Task: estimate the r2SCAN result for Ba7Pd2Ag2 in Imm2.
Answer: states at the Fermi level 0.75 per eV per atom

Task: estimate the r²SCAN+rVV10 result for CrTe2 in P63mc.
Answer: shear modulus 13.6 GPa, Young's modulus 36.3 GPa, Poisson ratio 0.34, density 6.45 g/cm³, hydrostatic bulk modulus 36.4 GPa and universal anisotropy index 1.1

Task: estimate the r²SCAN+rVV10 result for C22H24CdCl2N8O2S2 in P-1.
Answer: volume 10.1 Å³ per atom

Task: estimate the r²SCAN+rVV10 result for SnHg2Cs3Br9 in P-3m1.
Answer: permittivity at 633 nm (ε1) 1.8 and permittivity at 633 nm (ε2) 1.3

Q: What does r2SCAN give for Cu2NiLa in P-1?
A: The electrons per atom (filled shells, La 5d) is 2.6, the band centre from the Fermi level (filled shells, La 5d) is -2.62 eV, the electrons per atom (filled shells, La 4f) is 0.2, the band centre from the Fermi level (filled shells, La 4f) is -2.00 eV, the electrons per atom (filled shells, Ni 3d) is 8.9 and the band centre from the Fermi level (filled shells, Ni 3d) is -1.79 eV.

Q: What does r2SCAN give for AuRh2La2 in Cmmm?
A: The elastic constant (C11) is 123 GPa, the elastic constant (C12) is 56.1 GPa, the elastic constant (C13) is 74.8 GPa, the elastic constant (C22) is 102 GPa, the elastic constant (C23) is 51.5 GPa and the elastic constant (C33) is 135 GPa.

Task: estimate the r²SCAN+U result for WCrMnO6 in P-1.
Answer: magnetic moment 0.00 μB per atom

Task: estimate the r2SCAN result for SnGa2Nb5 in Fmmm.
Answer: mean interband ε2 from 800 to 2500 nm 38

Q: What does r2SCAN give for Pt2Pd4B in Fddd?
A: The states at the Fermi level is 0.76 per eV per atom.

Q: What does r2SCAN give for HgPdF4 in P21/c?
A: The hole mass (at 5° from [10−1]) is 2.3 m_e, the hole mass (along b) is 4.1 m_e and the hole mass (at 4° from [101]) is 4.1 m_e.

Q: What does r2SCAN give for Ti4Sb2AsP in P-3m1?
A: The theoretical band gap is 0.00 eV.

Q: What does r2SCAN give for ordered PtGe0.25Si0.75 in Pm?
A: The reflectance (450 nm) is 47 %, the reflectance (550 nm) is 43 %, the reflectance (633 nm) is 43 % and the reflectance (650 nm) is 43 %.